## hydroxylated hexagonal La2O3(0001) (10.0 OH/nm²), surface O atom (bonded to H and 2 La, and to Zr of the adsorbate; 0.1 Å above the adsorbate-free surface's top heavy atom) beside the adsorbed product of the step O-H* + Zr(NMe2)4 → O-Zr(NMe2)3* + HNMe2, coverage 0.83 per nm²
HSE06 ΔSCF on r²SCAN+rVV10 geometries results
remark: its lab check passed, but had no case like this; one of several forms of this termination; the surface is metastable, as it has a lower form; the product may have lower forms; a little less sure, as it converged slowly
O 1s binding energy (referenced to the vacuum level of the adsorbate-free surface, calibrated to one measured line): 534.73 eV

## gas-phase reaction of CuI with N2H4 giving the oxidative-addition product Cu(NH2)2I
ωB97M-V//ωB97X-D3(BJ) results
remark: spin-contaminated
Eckart-barrier tunneling enhancement factor at the highest saddle point at 100 °C: 1.1
Eckart-barrier tunneling enhancement factor at the highest saddle point at 200 °C: 1.1
Eckart-barrier tunneling enhancement factor at the highest saddle point at 300 °C: 1.1
Eckart-barrier tunneling enhancement factor at the highest saddle point at 400 °C: 1

## C in place of Si at the coincidence-lattice heterointerface of C54 TiSi2(001) and Ti-terminated TiN(111), one solute atom per 1.38 nm², matched at 7:19 surface cells, rotated by 4.2°, TiN strained by -3.1% and -3.6%, with a the shortest axis and c the longest
RPBE results
remark: not checked against measurements; an idealized interface, with no sites tried inside the TiN; the host has moments that may be an artifact; the interface was relaxed in a higher electronic state; the solute relaxes over 1 Å off that site
segregation energy from its most stable form, off the lattice sites beside an empty Si site, in bulk TiSi2 (negative if bound) (most stable site): -2.14 eV

## bixbyite indium sesquioxide, complex formed by substitutional Zn on the In site and substitutional Ge on the In site (Zn_In–Ge_In), charge +1, spin 1/2, on the In site with 6 O at a mean 2.18 Å and the In site with 6 O at a mean 2.19 Å, about C1 symmetry, nucleus: In with 6 O at 2.14 to 2.26 Å, 4.71 Å from the atom with the most spin
HSE results
remark: a lower, rearranged state exists
C_Q(¹¹⁵In): 94.3 MHz
asymmetry parameter η: 0.72
spin density integrated over the atom's Voronoi cell: -0.001 electrons
l = 0 projected spin population in the atom's PAW sphere: -0.004 electrons
integrated d spin density inside the atomic PAW sphere: 0.004 electrons

## CF2 on clean Ag(111), coverage 0.87 per nm², intact
rev-vdW-DF2 results
shortest C(adsorbate)-Ag(surface) bond length: 2.25 angstrom

## initially bare Ge(100), with buckled dimers (p(2×2)), then modified (added HBr: 0.8 per nm²), recoil ejection of GeBr from the surface, kick along the outward normal to the group GeBr as a whole, which has 3 Ge-Ge bonds to the surface and whose Ge lies 2.23 Å below the highest atom, 1.28 nm² cell at 0 K, one trajectory after a recoil of 7.327 eV
r²SCAN molecular dynamics results
restoring force on GeBr at 181.19 fs: 0.49 eV/Å
restoring force on GeBr at 225.19 fs: 0.43 eV/Å
restoring force on GeBr at 275.79 fs: 0.24 eV/Å

## zincblende Si0.5Ge0.5 [F-43m, #216], Mn at an interstitial site (Mn_i), an ordered alloy, charge +1, spin 2, about C3v symmetry, nucleus: Si with 1 Mn at 2.40 Å and 4 Ge at 2.40 to 2.47 Å, 2.4 Å from the atom with the most spin
DD-PBE0 on HSE06 geometries results
spin density integrated over the atom's Voronoi cell: 0.034 electrons

## gas-phase addition MoO2(acac)2 + Si2H6 → MoO(SiH3O)(SiH3)(acac)2, acac: acetylacetonate
PW6B95-D3(BJ)//ωB97X-D3(BJ) results
remark: not checked against measurements; a lower saddle may exist
enthalpic barrier at 298 K from infinitely separated reactants along the singlet reaction path: 148.1 kJ/mol

## the aqueous cleavage of the Sn-O bond of Sn(OH)3-OSn(OH)3 (a cluster model of SnO2) by HF, 6 further explicit waters, etchant at 1 mol/L, a path on which the metal first binds the new group
LC-ωPBE-D3(BJ)/SMD//B3LYP-D4 results
remark: this method missed its lab check; the vibrations don't confirm a saddle; the metal has fewer neighbors than in many solids, so may react far more easily than its film; the metal may hold too few waters; ωB97M-V's barriers on metals are below measured ones; forms with a further bridge, which can be much lower, were left out
effective activation Gibbs energy at 25 °C (maximum rise above the lowest preceding minimum, reactants included): 55.1 kJ/mol
log10 of the Eyring rate constant per bond (s⁻¹) at 25 °C and 1 M etchant: 3.1

## hexagonal SiC (carborundum) [P63mc, #186], oxygen on the carbon sublattice at the C core of a vacancy-type Frank partial, 4H polytype, Burgers vector 1/4[0001], line along ⟨11-20⟩, fault plane (0001), lowest core structure found, one defect per 12.3 Å of line
HSE06 on r²SCAN geometries results
remark: the same calculation in r2SCAN missed its lab check in Si
defect–dislocation interaction energy, attraction counted as positive, Fermi energy 0.74 eV above the valence band edge: 1.29 eV
defect–dislocation interaction energy, attraction counted as positive, Fermi energy 2.27 eV above the valence band edge: 3.35 eV

## amorphous mixed oxide of indium, gallium and zinc in the atomic proportions 2:1:2, O atom (bonded to 1 In, 1 Ga and 1 Zn; 3.07 Å from the defect) at interstitial H (charge -1; as a hydroxyl; nearest metals Zn at 2.4 Å, In at 2.5 Å, Zn at 2.6 Å, Zn at 3.0 Å and In at 3.0 Å)
r²SCAN results
remark: such values missed their lab check; a learned potential made the glass; it may ionize in a larger cell; metals trap two of the electrons, and in HSE06 such forms are almost never as stable as charge +1; includes a lasting rearrangement of the glass
¹⁷O quadrupole coupling C_Q (eQV_zz/h): -3.64 MHz
electric field gradient asymmetry parameter: 0.87

## reaction Ni(tmeda)(C2H5)Cl* → Ni(tmeda)(C2H4)Cl* + H* on Ni(111), tmeda: tetramethylethylenediamine
r²SCAN+rVV10//rev-vdW-DF2 results
remark: this method puts whole depositions too far uphill
reaction energy for separately adsorbed reactants and products: -0.53 eV

## bare Pt(111), ordered monolayer of the phosphonic acid C7H9O3P (R-PO(OH)2 → RPO3H* + ½ H2, R = benzyl), 4.28 molecules per nm², 2 per cell
r²SCAN+rVV10 on rev-vdW-DF2 geometries results
remark: this kind of calculation missed its lab check; such changes were mostly too negative
ΔWF upon coating: -1.78 eV

## hydrolytic cleavage by H3O⁺(aq) of the P–O bond in PH(O)(OCH2CH3)-OCH2CH3, 3 further explicit waters, etchant at 1 mol/L, associative path
PBE0-D3(BJ)/SMD//B3LYP-D4 results
remark: this method missed its lab check; the change with temperature is unreliable; probably too high, as the hydronium must stay beside the bond
log10 of the Eyring rate constant per bond (s⁻¹) at 80 °C and 1 M etchant: -6.5

## H-doped α-Ga2O3 (R-3c) with 2.08% of the O sites substituted (1.3×10²¹ cm⁻³), periodic array of neutral dopants, at the undoped r2SCAN lattice, no spin-orbit coupling
HSE06 on r²SCAN geometries results
remark: not checked against measurements; the Fermi level is uncertain
E_F − E_C: 0.964 eV

## rupture of the silicon–oxygen bond of the low-k organosilicate model compound Si(OSiH3)2(CH3)-OSiH3 by H3PO4 in an aqueous medium, 3 further explicit waters, etchant at 1 mol/L, associative path
ωB97M-V/SMD//B3LYP-D4 results
remark: this method missed its lab check
ΔG_IM relative to the sum of the isolated reactants (adduct intermediate, T = 25 °C): 78.6 kJ/mol

## solid Ga(C9H15O2)3 (C9H15O2 has SMILES CCCCC(C(C)=O)=C(C)[O-]), molecular crystal, space group P-1, 2 formula units per primitive cell, hypothetical packing copied from the Co analogue
r²SCAN-D4//rev-vdW-DF2 results
remark: the same calculation in rev-vdW-DF2 missed its lab check on differences between like compounds
magnitude of the static lattice energy (vibrations neglected): 179.1 kJ/mol
sublimation enthalpy at 298 K from the static energy with a −2RT correction: 174.1 kJ/mol
D4 dispersion contribution to the static sublimation energy: 112.8 kJ/mol

## amorphous InGaZnO4 with 6.9 OH per nm², band of the O-H stretch of OH bonded to Ga (one mode per cell) at the reacting site after the step O-H* + AlMe3 → O-AlMe2* + CH4, 1.2 nm² cell
r²SCAN+rVV10 results
remark: not checked against measurements; one small patch, and a learned potential made the glass; the product may have lower forms
out-of-plane IR intensity per cell: 3.9 km/mol

## elimination of one CH3CH(CH2)CH3 ligand from surface-bound Al(CH3CH(CH2)CH3)2(cyclopentadienyl), leaving Al(CH3CH(CH2)CH3)(cyclopentadienyl)* and CH3CH(CH2)CH3* on the Al-terminated (10-11) face of Ni2Al3
optB88-vdW//rev-vdW-DF2 results
remark: this method puts whole depositions too far uphill; an adsorbate's ring lies on the surface, and has nearly left its metal
reaction energy for separately adsorbed reactants and products: -0.30 eV

## hexagonal Ti2AlN [P63/mmc, #194], K diffusing by the vacancy mechanism, on Al's site, paired with a vacancy of Al
RPBE on r²SCAN geometries results
remark: the same calculation in r2SCAN missed its lab check; diffusion in real samples may be far faster
activation energy of diffusion with equilibrium vacancies, referenced to bulk Al: 3.28 eV

## originally bare cubic-phase TaN(100) in which 7.8 N per nm² were replaced by 2 O apiece, removal of one surface atom as TaO2(g), 0.77 nm² cell
RPBE//r²SCAN+rVV10 results
remark: not checked against measurements; a rebuilt layer, which a real surface needn't reach; an upper bound; r2SCAN+rVV10's magnetism here may be an artefact; the slab may be too thin; the starting surface has a lower form
minimum removal energy over the sites sampled, any ligands coming from the surface: 6.72 eV

## MoCl4 on CO/Mo(110) at a precoverage of 10.7 CO/nm², 1.12 nm² cell
rev-vdW-DF2 results
remark: this method missed its lab check on clean surfaces; it may split as it lands; a ligand has nearly left the adsorbed molecule
energy of adsorption (negative = exothermic): -1.24 eV

## N vacancy near the Si3N4/Al0.25Ga0.75N interface, polar faces of Al0.25Ga0.75N, 5.5 Å into the amorphous Si3N4 from interface 1, the metal face, (0001), of Al0.25Ga0.75N against Si3N4, at a site bonded to 3 Si
r²SCAN results
remark: one site in one model; the defect moves or rebonds away from this site; the same calculation in HSE06 missed its lab check
E_t − E_v (+1/-1), Al0.25Ga0.75N: 1.99 eV

## pre-reaction complex of the gas-phase protolysis Pt(OH)F5 + H2O → Pt(OH)2F4 + HF, triplet
r²SCAN-D4//ωB97X-D3(BJ) results
remark: not checked against measurements; strong spin-orbit coupling is left out
ΔH_298 with respect to the isolated reactants: -24.4 kJ/mol

## dissociation of adsorbed H2 into 2 adsorbed H on Si-terminated NiSi2(111) precovered with Ni at 13.0 atoms/nm², 1.15 nm² cell
harmonic transition-state theory on r²SCAN+rVV10//rev-vdW-DF2 results
remark: the same calculation in rev-vdW-DF2 missed its lab check on clean surfaces' barriers
log10 of the forward rate coefficient in s⁻¹ at 200 °C: 8.4
log10 of the forward rate coefficient in s⁻¹ at 300 °C: 9.1
log10 of the forward rate coefficient in s⁻¹ at 400 °C: 9.6
lg(k_rev/s⁻¹) at 300 °C, site-normalised, unit coverages: 10.6
log10 of the reactive sticking coefficient at 300 °C: -0.1

## tetragonal CuAl2 (copper dialuminide) [I4/mcm, #140], substitutional-interstitial Mn-F pair (Mn on the Cu site), θ phase structure, 96-site supercell, 3.31 Å apart, sharing 1 host neighbour, F beside 2 Al
r²SCAN results
remark: leaves out electrons at density maxima between the atoms
q_Bader(Mn): -1.83 e
q_Bader(F): -1.02 e

## uncovered (0001) face of titanium, C atom (in C4H10NSi; bonded to 2 H and Si, and to 2 Ti of the surface) of reacted SiMe2(NMe2)2 (split into C4H10NSi (on Ti), 2 × H (on Ti) and C2H6N (on Ti)), coverage 0.84 per nm²
PBEsol ΔSCF on r²SCAN+rVV10 geometries results
remark: its lab check passed, but had no case like this; other products may be lower
E_B(C 1s) (E_F = 0, calibrated to one experimental line): 283.86 eV

## cubic IrAl [Pm-3m, #221], Li diffusing by the vacancy mechanism, on Al's site, paired with a vacancy of Al
optB86b-vdW on r²SCAN geometries results
remark: not checked against measurements; an upper bound; activation energies built on it missed their lab check
migration barrier in all three dimensions: 2.39 eV
highest saddle-point energy for solute jumps, relative to the most stable solute–vacancy pair: 2.09 eV

## interstitial H in amorphous Al-Sn-Zn-O with an Al:Sn:Zn atomic ratio of 1:2:4, mean over 3 sites with 1 Sn around the site, Fermi level at the conduction band minimum, against ½H2
HSE results
remark: a learned potential made the glass; not checked against measurements
formation energy E_f of the -1 charge state (-1 state restricted to the hydride): 0.47 eV

## amorphous phase of HfAl2O5, reaction Al-O + HCl → Al-Cl + H-O of one molecule with one Al-O bond, at one 1.8 Å bond picked as typical, with the attacked Al bonded to 5 O, and the leaving O to 2 Al and 1 Hf at angles of 101° and 103° to the bond
rev-vdW-DF2 on r²SCAN+rVV10 geometries results
remark: the same calculation in r2SCAN+rVV10 missed its lab check on reaction energies; a learned potential made the glass; other bonds change too; the search is unsure in glasses with a metal; the molecule falls apart with no barrier; the attacked bond doesn't fully break; includes a lasting rearrangement of the glass
reaction energy relative to the gas-phase molecule and the pristine glass (negative = exothermic): 2.54 eV

## ordered Hf0.5Zr0.5O2 [Pc, #7], complex formed by H at an interstitial site and substitutional Sc on the Hf site (H_i–Sc_Hf), net spin 1 μB at charge +1 and 0 μB at charge 0, in a metastable form at charge +1
HSE06 + one-dimensional multiphonon theory results
remark: the host also self-traps holes; such values missed their lab check badly, and real capture can be far faster
hole trapping cross-section at 300 K, direct multiphonon mechanism, trap charge 0 before capture: 1.3e-15 cm²
hole trapping cross-section at 150 K, direct multiphonon mechanism, trap charge 0 before capture: 7.3e-16 cm²
hole trapping cross-section at 450 K, direct multiphonon mechanism, trap charge 0 before capture: 1.9e-15 cm²
direct multiphonon hole capture coefficient at 300 K for the defect in charge state 0: 9.8e-09 cm³/s
apparent activation energy E_σ for hole capture at charge 0, from the cross-section near 300 K: 0.03 eV

## reaction SiH3CH3* → CH3* + SiH3* on Si-terminated C54-TiSi2(111) precovered with 17.6 Ti per nm², 1.36 nm² cell
harmonic transition-state theory on r²SCAN+rVV10//rev-vdW-DF2 results
remark: the same calculation in rev-vdW-DF2 missed its lab check on clean surfaces' barriers; the barrier may be far too high, as the path may not begin at the reactant's lowest pose; the program warned about an electronic state; the path may rise further; only an estimate, as no saddle converged; further bonds break past the saddle
log10 of the reactive sticking coefficient at 300 °C: 0.0